Calculated properties

With r2SCAN meta-GGA, we obtain for O-vacancy defect near the interface between GeO<sub>2</sub> and Ge(110) (5.2 Å into the amorphous GeO2 from interface 1, at a site bonded to 2 Ge, Fermi level at the VBM of Ge, against O2 molecules) (remark: one site in one model; a charge may be bound only by the small cell; not checked against measurements) a formation energy (charge -2) of 4.39 eV. Calculations on the decomposition CH<sub>2</sub>CCHNCH* → CH<sub>2</sub>CCHN* + CH* on θ-CuAl<sub>2</sub>(101) with Al/Cu termination with harmonic transition-state theory on rev-vdW-DF2 (remark: this method missed its lab check on barriers; the surface itself rearranges) yield a log10 of the forward rate constant in s⁻¹ (200 °C) of 1.1, a log10 of the forward rate constant in s⁻¹ (300 °C) of 3.3, a log10 of the forward rate constant in s⁻¹ (400 °C) of 4.8 and a log10 of the backward rate constant in s⁻¹ (300 °C, per site at unit coverages) of 0.2. With r2SCAN meta-GGA, we obtain for an O vacancy near the interface of amorphous Al2O3 on amorphous SiO2 (0.9 Å into the amorphous SiO2 from interface 1, total charge 0, reaction: Si-Si + H2O → Si-OH + H-Si) (remark: one path at one site in one model; an end point may not be fully relaxed; more than one step, with one saddle converged; the path dips below its end; the products have a lower arrangement; not checked against measurements) a reverse barrier of 1.24 eV. Calculations on the complex formed by a Si substitutional on Hf and a Si substitutional on Hf (Si<sub>Hf</sub>–Si<sub>Hf</sub>) in polar orthorhombic hafnium(IV) oxide (Pca2<sub>1</sub>, no. 29) (charge +1, spin 1/2, about C1 symmetry, nucleus: Si with 4 O at 1.64 to 1.67 Å, part of the defect, 2.84 Å from the atom with the most spin) with HSE06 hybrid DFT (remark: a lower, rearranged state exists; the electron may be partly the host's own; the isotropic part lacks core polarization) yield a principal ²⁹Si hyperfine value (smallest in size) of 2.59 MHz, a principal ²⁹Si hyperfine value (middle in size) of 3.44 MHz and a principal ²⁹Si hyperfine value (largest in size) of 3.76 MHz. Calculations on the complex formed by a Mg substitutional on Ti and a F substitutional on O (Mg<sub>Ti</sub>–F<sub>O</sub>) in rutile titanium(IV) oxide (charge 0, spin 1/2, about C1 symmetry, nucleus: O with 1 Mg at 2.06 Å and 2 Ti at 2.06 to 2.11 Å, with the most spin) with HSE06 hybrid DFT (remark: this charge is never the stable one) yield an isotropic ¹⁷O hyperfine coupling a of -49.0 MHz, an axial ¹⁷O hyperfine coupling b (A∥ = a + 2b) of -130 MHz, a quadrupole coupling eQVzz/h of ¹⁷O of -14.7 MHz, a field-gradient asymmetry η of 0.19, a net spin on the atom (in its Voronoi cell) of 0.883 electrons and a net s spin on the atom (in its PAW sphere) of 0.013 electrons. Calculations on a Zn substitutional on Zr (Zn<sub>Zr</sub>) in rock-salt zirconium(III) nitride (Fm-3m, no. 225) with DFT (PBEsol) (remark: not checked against measurements) yield an isotropic principal value of the elastic dipole (positive if it expands the crystal) of -3.9 eV. With r2SCAN+rVV10, we obtain for a bilayer of GaSe-type Ga2SeTe (Se-Ga-Ga-Te from the bottom) on GaSe-type Ga2SeTe (Te-Ga-Ga-Se from the bottom) in AbbA BccB stacking (sites lettered from the bottom, anions in capitals) (remark: not checked against measurements) an interlayer spacing between the facing atomic planes of 3.230 Å, an electrostatic potential step (vacuum above minus below) of -9.7 mV, an interlayer shear mode of rigid layers of 13.2 cm-1, an interlayer breathing mode of rigid layers of 22.9 cm-1, a mean electrostatic potential at the upper layer's atoms minus the lower's of -11.3 mV and an electron transfer from the lower layer to the upper of 0.62 ×10¹² cm⁻². Calculations on the complex formed by a vanadium substitutional on Si and a Mg substitutional on Si in 4H-carborundum (4H polytype, charge 0, spin 1/2, on the hexagonal site of Si and the quasi-cubic site of Si, about C1 symmetry) with DD-PBE0 on HSE06 geometries yield a net spin on all the C atoms of 0.92 electrons, a net spin on all the Mg atoms of 0.05 electrons, a net spin on all the Si atoms of 0.03 electrons and a net spin on all the V atoms of 0.00 electrons. Calculations on the 12 O atoms (those within 4 Å of the defect) at interstitial H (charge -1; as H on metal; nearest metals Ga at 1.6 Å, In at 1.9 Å, Zn at 2.7 Å, Zn at 3.0 Å and Ga at 3.2 Å) in amorphous In-Ga-Zn oxide (In:Ga:Zn = 2:1:3) with r2SCAN meta-GGA (remark: not checked against measurements; a learned potential made the glass; usually not the lowest form at this charge; without the cell's charged background, about 0.2 eV higher per unit of positive charge) yield a mean initial-state O 1s binding-energy shift (relative to the same atoms without the defect) of -0.21 eV. With r2SCAN+rVV10//rev-vdW-DF2, we obtain for the reaction SiHCl2* → SiHCl* + Cl* on Si/Ti-terminated Ti5Si3(0001) (remark: not checked against measurements; run without spin, with rev-vdW-DF2's change with spin added; the program warned about an electronic state) a reaction energy (each species adsorbed separately) of -1.31 eV. With HSE06 on HSE06+D3(BJ) geometries, we obtain for a Mo atom (bonded to 1 F at 2.19 Å and 5 S at 2.37 to 2.38 Å; bonded to the added F; 3.0 Å into the monolayer MoS2 from the other interface) at an S vacancy with added 2 F (charge +2; 1.2 Å into the monolayer MoS2 from the interface) in a stack of single-layer MoS<sub>2</sub> with an amorphous SiO<sub>2</sub> overlayer (remark: one small model of the interface) an intrinsic-atomic-orbital (IAO) charge of Mo (ground state) of 0.56 e. Calculations on the etch step (*Ge)Si(OH)3 + HF(g) → *GeH + SiF(OH)3(g) (HF breaking the last Si-Ge back bond) on Ge(111) with a monolayer of H (one on each outermost Ge atom) (1.25 nm² cell) with HSE06-D3(BJ)//r2SCAN+rVV10 (remark: its k-points omit Γ, so the gap may be too wide) yield a lowest unoccupied level of the slab (after the step, with any gaseous product gone, relative to vacuum) of -3.05 eV. Calculations on the band of the O-H stretch of weakly hydrogen-bonded OH bonded to Hf and two La (one mode per cell) at the reacting site after the step O-HfCl3* + H2O → O-HfCl2(OH)* + HCl (earlier: HfCl4 binds at O-H and loses Cl as HCl) on hexagonal La<sub>2</sub>O<sub>3</sub>(0001) hydroxylated to 10.0 OH groups per nm² (1.2 nm² cell) with r2SCAN+rVV10 (remark: not checked against measurements; one of several forms of this termination; the product may have lower forms) yield an infrared intensity (per cell, field normal to the surface) of 7.4 km/mol. With r2SCAN+rVV10, we obtain for Si_2O≡Si dangling bond near the Si(001)/HfO<sub>2</sub> interface (0.4 Å into the Si from interface 1, the upper (001) face of Si against HfO2, total charge 0, reaction: Si-H + H2O → Si-OH + H2) (remark: one path at one site in one model; more than one step, with one saddle converged; not checked against measurements) an energy of the transition state relative to the neutral passivated site alone and H2O in the gas of 1.06 eV. Calculations on the etch step SOCl2(g) → Cl (on 1 Ge) + SOCl (on 1 Ge and 1 O) (SOCl2 breaking its S-Cl bond) on clean rutile GeO<sub>2</sub>(110) surface (1.07 nm² cell) with HSE06-D3(BJ)//r2SCAN+rVV10 (remark: sensitive to the slab's thickness) yield a calculated gap of the thin slab with its surface states (before the step) of 3.49 eV, a highest occupied level of the slab (before the step, relative to vacuum) of -9.17 eV, a lowest unoccupied level of the slab (before the step, relative to vacuum) of -5.68 eV, a calculated gap of the thin slab with its surface states (at the transition state) of 3.53 eV and a calculated gap of the thin slab with its surface states (with the products adsorbed) of 3.14 eV. Calculations on Br bound to the Al vacancy in OsAl (Pm-3m, no. 221) (Br next to 8 Os and 6 Al) with PBEsol on rescaled r2SCAN geometries (remark: not checked against measurements; the small cell strains the interstitial, raising its energy; the lone vacancy reconstructs, with one Os atom moved from its own site to a site of Al) yield a binding energy of interstitial Br to the vacancy (positive if they attract, without zero-point energy) of 6.22 eV and a binding energy of interstitial Br to the vacancy (positive if they attract, with zero-point energy from r2SCAN) of 6.25 eV. Calculations on the aqueous cleavage of the Mo-O bond of MoO2(OH)-OMoO2OH (a cluster model of MoO3) by HF with H3O⁺ (3 further explicit waters, etchant at 1 mol/L, its parts already together, a path on which the metal first binds the new group) with r2SCAN-D4/SMD//B3LYP-D4 (remark: this method missed its lab check; rough, as its top isn't a saddle; the metal has fewer neighbors than in many solids, so may react far more easily than its film; the metal may hold too few waters; ωB97M-V's barriers on metals are below measured ones; forms with a further bridge, which can be much lower, were left out) yield a Gibbs energy barrier at 25 °C (largest rise from the reactants or any minimum reached first) of 34.4 kJ/mol and a log10 of the Eyring rate per bond in s⁻¹ (25 °C, 1 mol/L of preassociated etchant) of 6.8. With r2SCAN meta-GGA, we obtain for Ga diffusion via vacancies in titanium(IV) carbide (Fm-3m, no. 225) (on C's site, paired with a vacancy of C) (remark: not checked against measurements; activation energies built on it missed their lab check) a migration barrier (in all three dimensions) of 2.68 eV and a top of the highest hop in which the guest moves (above the lowest guest-vacancy pair) of 1.50 eV. With a mean-field microkinetic model on RPBE//rev-vdW-DF2 (worse than guessing on published processes), we obtain for thermal ALD of Ni2Al3 on Al-terminated Ni2Al3(10-11) from Ni(iPr-dad)2, then AlH3(N(CH3)3) (doses: 10 Pa for 2 s then 100 Pa for 10 s, with 5 s purges, iPr-dad: 1,4-diisopropyl-1,4-diazabutadiene) (remark: this model missed its lab check; the precursor already loosens a ligand as it lands; the model has no sink for the precursor's carbon, so any that stays limits growth; the cycles deposit an excess of the co-reactant's metal; the co-reactant alone keeps depositing its own metal) a net Al growth per cycle (400 °C) of 1e+07 atoms/nm² and a net Ni growth per cycle (400 °C) of 0.00 atoms/nm². With r2SCAN meta-GGA, we obtain for In on Ti's site in TiSi2 (Cmcm) (rich limits set by the pure elements or spontaneous vacancies, ignoring other compounds) (remark: not checked against measurements) a solution energy (Ti-rich, In from bulk In) of 5.67 eV and a solution energy (Si-rich, In from bulk In) of 4.26 eV. With binary-encounter-Bethe (BEB) theory on G0W0 levels//ωB97X-D3(BJ), we obtain for gaseous RhH(CO)2 (name: dicarbonylhydridorhodium) (remark: not checked against measurements) an electron-impact ionization rate coefficient (Maxwellian electrons, kT = 2 eV) of 6.8e-16 m³/s, an electron-impact ionization rate coefficient (Maxwellian electrons, kT = 3 eV) of 4.1e-15 m³/s, an electron-impact ionization rate coefficient (Maxwellian electrons, kT = 5 eV) of 2.1e-14 m³/s and an electron-impact ionization rate coefficient (Maxwellian electrons, kT = 10 eV) of 9.7e-14 m³/s. Calculations on an O atom (bonded to 1 Ga and 2 Zn; to 1 Ga and 3 Zn without the defect; 2.17 Å from the defect) at an O vacancy (charge +2; the missing O was bonded to 1 Ga and 3 Zn; nearest metals Ga at 2.1 Å, Zn at 2.4 Å, Zn at 2.4 Å, Zn at 2.6 Å and Zn at 3.3 Å) in amorphous Ga-Zn-O with Ga:Zn = 1:2 with r2SCAN meta-GGA (remark: such values missed their lab check; a learned potential made the glass; includes a lasting rearrangement of the glass) yield a quadrupole coupling C_Q of ¹⁷O of 4.76 MHz and a field-gradient asymmetry η of 0.79. Calculations on Fe on W's site beside O on Se's site in free-standing monolayer 2H-WSe<sub>2</sub> with HSE06 hybrid DFT (remark: such sites, shapes and spins missed their lab check) yield a net spin moment (charge -2) of 4 μB, a distance from the Fe atom to its nearest neighbour, O (charge -2) of 2.10 Å, a Bader charge of the Fe atom (charge -2) of 1.17 e, a distance from the O atom to its nearest neighbour, W (charge -2) of 1.98 Å and a Bader charge of the O atom (charge -2) of -1.18 e. Calculations on the complex formed by an Y vacancy and a Sc substitutional on Y (V<sub>Y</sub>–Sc<sub>Y</sub>) in cubic yttrium sesquioxide (in the lowest form on its migration path) with DFT (PBEsol) (remark: a rival form or path lies close; not checked against measurements) yield a lowest principal value of the elastic dipole (positive if it expands the crystal) (charge -3, Fermi level at the valence band top) of 0.9 eV, a middle principal value of the elastic dipole (positive if it expands the crystal) (charge -3, Fermi level at the valence band top) of 2.6 eV and a highest principal value of the elastic dipole (positive if it expands the crystal) (charge -3, Fermi level at the valence band top) of 11.9 eV.